- Hf₄RhAg in #123: r²SCAN shear modulus G 60.3 GPa, Young's modulus of elasticity 158 GPa, Poisson ratio 0.31, density ρ 13.1 g/cm³, K 136 GPa, universal anisotropy index A^U 0.35
- Fe₃Se₄S₂ in #6: r²SCAN shear modulus G 108 GPa, Young's modulus of elasticity 255 GPa, Poisson ratio 0.18, density ρ 6.52 g/cm³, K 132 GPa, universal anisotropy index A^U 0.21
- Pt₄SiB in #12: r²SCAN enthalpy of formation -0.5 eV/atom
- CaIn₂I₂Br₂ in #12: HSE calculated energy band gap 3.2 eV
- Au₃GaBi₂ in #44: r²SCAN DOS at the Fermi level 0.38 per eV per atom
- Ga2TeSeS in Cc: HSE calculated energy band gap 2.4 eV
- Rb₂Co(SO₄)₂·6H₂O Tutton's salt: r2SCAN+U saturation magnetization 0.10 T
- Pd₅TeSe₈ in #8: r²SCAN DOS at the Fermi level 0.47 per eV per atom
- RhRuS4 in P21/c: r²SCAN DOS at the Fermi level 0.32 per eV per atom
- Tl₂HgUBr₆ in #1: r2SCAN+U enthalpy of formation -1.2 eV/atom
- InBrCl₂ in #2: r2SCAN+rVV10 Bader volume averaged over In sites 14.0 Å³, Bader volume averaged over Br sites 35.4 Å³, Bader volume averaged over Cl sites 30.9 Å³
- Cs2EuF6 in P-3m1: r²SCAN net spin moment 0.6 μ_B/atom
- K2LiVSe4 in Fddd: r2SCAN+rVV10 K 3p electron count per atom (filled states) 6.0, VBM-referenced center of mass of the occupied K 3p partial DOS -13.38 eV, V 3d electron count per atom (filled states) 3.8, VBM-referenced center of mass of the occupied V 3d partial DOS -2.18 eV, Se 4p electron count per atom (filled states) 4.8, VBM-referenced center of mass of the occupied Se 4p partial DOS -1.82 eV
- SrNiIn₃ in #107: r²SCAN orbital-resolved DOS at EF for Sr 4d (eV⁻¹ per Sr atom) 0.49, orbital-resolved DOS at EF for Ni 3d (eV⁻¹ per Ni atom) 0.61, orbital-resolved DOS at EF for In 5s (eV⁻¹ per In atom) 0.051, orbital-resolved DOS at EF for In 5p (eV⁻¹ per In atom) 0.40
- Sr₂IrZn in #160: r2SCAN+rVV10 interband ε2 at 3 eV 5.5, interband ε2 at 5 eV 2.0
- RbHg₂VBr₈ in #2: r2SCAN+rVV10 ΔE_hull 42 meV atom⁻¹, cohesive energy of the solid 2.56 eV/atom, density ρ 5.15 g/cm³, formation energy E_f calculated with spin–orbit coupling (SOC) -0.962 eV/atom